[DFT (r2SCAN)] In (indium) in Fmmm: CIELAB lightness L* = 94, CIELAB a* = 1, colour coordinate b* = -2, C*ab = 2
[r2SCAN+rVV10] NpSe₂I₁₂ in R3̄m: spontaneous magnetization = 0.046 T